Simulation summary

Crystal  Space group  Case  Theory  Remark  Result
Ge<sub>3</sub>BiGaTe<sub>6</sub>  No. 8  -  rMS-RPBEl  -  electronic DOS in a window of about ±0.4 eV centered on the Fermi energy 0.328 states/eV per atom
ordered Zn<sub>0.25</sub>Cd<sub>0.75</sub>Se  No. 215  Cd<sub>Zn</sub><sup>0</sup>, 32-atom supercell, referenced to the pure elements  vdW-DF-cx  doubtful: it includes the strain energy of another functional's geometry  E<sub>form</sub> 0.15 eV